Calculated properties

| compound | symmetry | case | functional | remark | result |
|---|---|---|---|---|---|
| CrSeS | C2/m | - | r²SCAN+rVV10 | - | heat of formation -0.70 eV per atom |
| Y$_2$NF$_3$ | P4$_2$/mcm | - | r²SCAN | - | ρ$_{calc}$ 4.92 g/cm3; decomposition energy (negative if stable) 72 meV per atom; atomization energy per atom 6.18 eV per atom |
| Ga$_2$Sn$_2$O$_3$ | C2/m | - | r²SCAN+rVV10 | - | net magnetization 0.00 μB/atom |
| Ni3Pt4 | Immm | (501) surface | r²SCAN | - | surface formation energy 1.91 J/m^2 |
| AgCuPtS$_2$ | I4/mmm | - | r²SCAN+rVV10 | - | ρ$_{calc}$ 8.19 g/cm3; decomposition energy (negative if stable) 252 meV per atom; atomization energy per atom 3.99 eV per atom; Fermi-level density of states 0.32 per eV per atom |
| C14H6N6Se | P-1 | - | G0W0@r²SCAN, before the exciton | - | calculated G0W0 band gap without excitonic effects 1.75 eV |
| full-Heusler Fe$_2$TiGe | - | (100) surface plane, spin-paired calculation | r²SCAN | may be polar | surface formation energy 3.21 J/m^2 |
| Fe$_3$Rh$_4$Ga | P4$_2$/mmc | - | r²SCAN | - | ρ$_{calc}$ 10.05 g/cm3; decomposition energy (negative if stable) 10 meV per atom; atomization energy per atom 5.21 eV per atom; Fermi-level density of states 0.59 per eV per atom |
| NbVMn$_6$ | P4/mmm | (100) surface plane | r²SCAN | - | surface formation energy 1.71 J/m^2 |
| AlCdCuBaSe4 | I-4, No. 82 | - | r²SCAN | - | r2SCAN high-frequency relative permittivity 7.49 |
| GaSn3As5 | P21 | - | r²SCAN+rVV10 | - | net magnetization 0.00 μB/atom |
| TiMnAuP | P2$_1$/m | - | r²SCAN+rVV10 | - | average volume per atom 14.2 A^3/atom |
| Ti$_3$CoC$_4$ | Cmmm | - | r²SCAN | - | K$_0$ 268 GPa |
| Sc$_8$MnRh$_7$ | Pm-3m | double counting: fixed, bands: r2scan, kelvin: 600 | r²SCAN+DMFT at 600 K with a fixed double counting | - | magnetic-ion character at the poorer band edge in DMFT, set to 0 if gapless or if a wide band determines the gap 0.00 % |
| CaAgBi | Pnma | - | r²SCAN+rVV10 | - | decomposition energy (negative if stable) 10 meV per atom; Fermi-level density of states 0.00 per eV per atom |
| AlSnF$_7$ | Imma | - | r²SCAN | - | heat of formation -3.15 eV per atom |
| Ca4NiO5 | Pmmn | - | r²SCAN+U | - | ρ$_{calc}$ 3.91 g/cm3; decomposition energy (negative if stable) 43 meV per atom |
| Sr5GeAs2 | P21/c | no spin | r²SCAN | - | heat of formation -1.06 eV per atom |
| Al$_2$BN$_3$ | R3m | - | r²SCAN | - | average volume per atom 9.0 A^3/atom |
| VSbP | P1 | - | r²SCAN+rVV10 | - | net magnetization 0.03 μB/atom |
| Co$_2$Ni$_4$Si$_3$ | Pnma | - | r²SCAN | - | net magnetization 0.00 μB/atom |
| LaMnF$_6$ | P2$_1$/m | - | r²SCAN+U | - | heat of formation -3.62 eV per atom |
| Mo$_4$Si | R-3m | - | r²SCAN | - | net magnetization 0.00 μB/atom |
| La$_2$AlO$_4$ | I4/mmm | - | r²SCAN | - | average volume per atom 12.8 A^3/atom |